Task: estimate the DFT-r2SCAN result for Ag2GeMgSeTe3 (Cm).
Answer: mean distance from the Mg site to its 4 nearest neighbours 2.789 Å

Q: What does DFT-r2SCAN give for Al3Mg3O2SSb3 (Cm)?
A: The mean distance from the Mg site to its 4 nearest neighbours is 2.505 Å.

Q: What does DFT-r2SCAN give for AgInMgSe3 (Cm)?
A: The mean distance from the Mg site to its 4 nearest neighbours is 2.574 Å.

Q: What does DFT-r2SCAN give for Ga2MgS2Te2 (C2)?
A: The mean distance from the Mg site to its 4 nearest neighbours is 2.655 Å.

Q: What does DFT-HSE06 give for CdMgTe4Zn2 (Pm)?
A: The mean distance from the Mg site to its 4 nearest neighbours is 2.787 Å.

Q: What does DFT-r2SCAN give for Cu2MgSSe3Sn (Cm)?
A: The mean distance from the Mg site to its 4 nearest neighbours is 2.552 Å.

Task: estimate the DFT-PBEsol result for Au2MgSe2SiTe2 (C2).
Answer: mean distance from the Mg site to its 4 nearest neighbours 2.843 Å

Q: What does DFT-r2SCAN give for Mg4SSe3 (Cm)?
A: The mean distance from the Mg site to its 4 nearest neighbours is 2.545 Å.